Task: estimate the r2SCAN, intrinsic part, bands filled at 300 K result for ReB2-type WB2 (#194).
Answer: r2SCAN SHC -532 ħ/e S/cm and collinear spin Hall conductivity from r2SCAN with spins parallel to the spin current 111 ħ/e S/cm

Task: estimate the r2SCAN, intrinsic part, bands filled at 300 K result for NiAs-type PtBi (P63/mmc).
Answer: r2SCAN SHC 424 ħ/e S/cm and collinear spin Hall conductivity from r2SCAN with spins parallel to the spin current 300 ħ/e S/cm

Q: What does r2SCAN, intrinsic part, bands filled at 300 K give for TaPo2Te3 (#63)?
A: The r2SCAN SHC is 146 ħ/e S/cm and the collinear spin Hall conductivity from r2SCAN with spins parallel to the spin current is 264 ħ/e S/cm.

Task: estimate the r2SCAN, intrinsic part, bands filled at 300 K result for TiTa5C3N (#1).
Answer: r2SCAN SHC -508 ħ/e S/cm and collinear spin Hall conductivity from r2SCAN with spins parallel to the spin current 426 ħ/e S/cm

Q: What does r2SCAN, intrinsic part, bands filled at 300 K give for BaBi8O (#164)?
A: The r2SCAN SHC is 499 ħ/e S/cm and the collinear spin Hall conductivity from r2SCAN with spins parallel to the spin current is 269 ħ/e S/cm.

Q: What does r2SCAN, intrinsic part, bands filled at 300 K give for PtScTe (P4/nmm)?
A: The r2SCAN SHC is 148 ħ/e S/cm and the collinear spin Hall conductivity from r2SCAN with spins parallel to the spin current is 75 ħ/e S/cm.

Q: What does r2SCAN, intrinsic part, bands filled at 300 K give for In4PbBi3 (#99)?
A: The r2SCAN SHC is 923 ħ/e S/cm and the collinear spin Hall conductivity from r2SCAN with spins parallel to the spin current is 56 ħ/e S/cm.

Task: estimate the r2SCAN, intrinsic part, bands filled at 300 K result for Nb3Au (Pm-3n) (remark: without its moments).
Answer: r2SCAN SHC -757 ħ/e S/cm and collinear spin Hall conductivity from r2SCAN with spins parallel to the spin current 0 ħ/e S/cm